Computed values

Formula	Symmetry	Functional	Heat of formation [eV/atom]	observed
BrTa8Te	Amm2	r2SCAN+rVV10	-0.14	-
CoSnW	F-43m	r2SCAN	0.39	-
As2CsCu3Mn	Pnma	r2SCAN+rVV10	-0.30	-
RbTaWO6	Imma	r2SCAN	-2.69	-
CaCu2AlSe4	I-42m	PBE	-0.76	-
AgF6Ru	P4_2/mcm	PBE	-1.61	-
Fe2Na3O4	C222_1	r2SCAN	-1.56	-
Co2NaO4	Pmm2	r2SCAN+U	-1.31	-
Mn2TiO5	Cmcm	r2SCAN+U	-2.44	-
KMnO2	P21/m	r2SCAN+U	-1.97	-
CuKMn2P2	P4/nmm	r2SCAN	-0.51	-
MnPdSn	F-43m	r2SCAN+rVV10	-0.36	-
LiNbO3	Cmme	r2SCAN	-2.63	LiNbO3 (hexagonal, R3c): formation enthalpy -1365.2 kJ/mol (298 K)
F25Fe5MnZr2	Pmm2	r2SCAN	-3.01	-
Cs3Sb7	R3m	HSEsol	-0.30	-
Ga2KTe2Zr2	I4/mmm	r2SCAN	-0.83	-
P5Y	P2_1/m	r2SCAN	-0.66	-
Br4I2MoSc	Pmma	r2SCAN+rVV10	-1.19	-
CsI5La2	C2/m	r2SCAN+rVV10	-1.58	-
LiCa	Cmcm	PBE	0.03	-
CsScF4	P4/mbm	r2SCAN+rVV10	-3.94	-
AlBNa2O4	Pc	r2SCAN	-2.57	-
LuScO3	Pnma	PBE	-3.48	-
MgMnO6Si2	C2/c	r2SCAN+U	-2.91	-